{"formula": "O-deficient orthorhombic Pca2_1 ZrO2 with uncompensated vacancies on 1.56% of the O sites", "case": "coherent with the polar phase's (001) plane at 0% biaxial strain, in its own energetically preferred orientation, Zr32O63 simulation cell", "xc": "r2SCAN+rVV10", "average Bader charge per Zr atom [e]": 2.65, "average Bader charge per O atom [e]": -1.35}
{"formula": "antipolar ZrO2 (Pbca, No. 61) with 3.12% N occupancy of the anion positions and 1.56% of the O positions unoccupied to compensate", "case": "coherent with the polar phase's (111) plane at +2% biaxial strain, in its own energetically preferred orientation, Zr32O61N2 simulation cell", "xc": "r2SCAN+rVV10", "average Bader charge per Zr atom [e]": 2.67, "average Bader charge per O atom [e]": -1.35, "average Bader charge per N atom [e]": -1.68}
{"formula": "ZrO2 with the antipolar Pbca structure", "case": "film constrained in plane to the (011) net of the polar phase, biaxially strained by -1%, in its own energetically favored orientation", "xc": "r2SCAN+rVV10", "average Bader charge per Zr atom [e]": 2.69, "average Bader charge per O atom [e]": -1.34}